{"compound": "HfTiNbSe6", "space_group": "R3", "method": "OFR2", "remark": "doubtful: it includes the strain energy of another functional's geometry", "E_form [eV atom⁻¹]": -1.17}
{"compound": "Ge3Si2", "space_group": "Imm2", "method": "DFT-PBEsol", "mean atomic volume [Å^3/atom]": 21.6}